Calculated properties

Ta$_3$Nb$_4$N$_7$ in I4/mmm, #139 by r2SCAN+SOC → density of states within about 0.4 eV of the Fermi level 0.415 states/eV per atom
Sc2VIr5B2 in P4/mbm, Al substituting for B, 1 in 8 by GGA-PBEsol → density of states within about 0.4 eV of the Fermi level 0.538 states/eV per atom, largest spin moment on one atom 0.000 μB
La$_8$Ge$_5$As in I$\bar{4}$, #82, v$_\text{Ge}$ (q = 0) (site 2 of 2), 28-atom supercell by HSE → density of states within about 0.4 eV of the Fermi level 0.686 states/eV per atom
MnPd$_3$ in P6$_3$/mmc, #194 by GGA-PBEsol → density of states within about 0.4 eV of the Fermi level 1.054 states/eV per atom, spin polarisation near the Fermi level 13.68 %, largest spin moment on one atom 3.941 μB [experimental value: MnPd3 (tetragonal, I4/mmm): ordered moment 4.1 μB (for Mn, 77 K)]